- monoclinic ZnAl2SnN4 (zinc aluminum tin nitride) [#6], Pm order with 62% unlike pairs: DFT (PBEsol) E_rel (reference: Pm ordering, 46% unlike pairs) 3.004 meV atom⁻¹